Calculated properties

[HSE06] substitutional F at the O site in low-density amorphous InGaZnO4 (ρ = 5.24 g/cm³), at an O site originally bonded to Ga at 1.81 Å, Ga at 1.86 Å, Zn at 2.00 Å (remark: a learned potential made the glass; not checked against measurements; one site in one model): energy change on filling the oxygen vacancy from ½F2 (charge 0 before and +1 after, Fermi level at the conduction band edge, negative if favourable) = -4.38 eV, energy change on filling the oxygen vacancy from ½F2 (charge +2 before and +1 after, Fermi level at the conduction band edge, negative if favourable) = -5.60 eV